Within PBEsol ΔSCF on r2SCAN+rVV10 geometries, a surface Cu atom (bonded to 9 Cu, and to I of the adsorbate; level with the adsorbate-free surface's top heavy atom; one of 5 alike) beside reacted SiH2I2 (split into H2ISi (on Cu) and I (on Cu)) on pristine Cu(111) (1.14 nm⁻² coverage) (remark: its lab check passed, but had no case like this; other products may be lower) is found to have a core-level Cu 2p3/2 binding energy (from the Fermi level, calibrated to one measured line) of 932.71 eV and a core-level Cu 2p3/2 binding-energy shift (relative to the substrate's own line) of -0.11 eV.